Calculated properties

1. SnPb3O8 [Immm]: GGA-PBEsol (remark: doubtful: the cell and its end members may not have kept one structure) energy relative to the composition-weighted average of PbO2 and SnO2 in their P42/mnm forms 10.22 meV/atom